Calculated properties

PET-MAD-S 1.6 (machine-learned potential) gives Ca3Zr3In2N2 (space group P-4m2) an elastic stiffness coefficient c44 of 60.28 GPa.
DFT (PBEsol) gives fcc palladium an elastic stiffness coefficient c44 of 84.07 GPa. In experiments on it, the C44 is 72 GPa (single crystal).